oxygen vacancy after N addition in the near-interface region of Al$_{2}$O$_{3}$ (amorphous) on In$_{2}$O$_{3}$(001) (bixbyite), depth into In$_{2}$O$_{3}$ (bixbyite) from interface 1: 2.4 Å by DFT-HSE06 (remark: one site in one model; a metastable level; includes a wider rearrangement of the stack; this method missed its lab check) => ε(+2/+1) − E$_{VBM}$ of bixbyite In$_{2}$O$_{3}$ 1.75 eV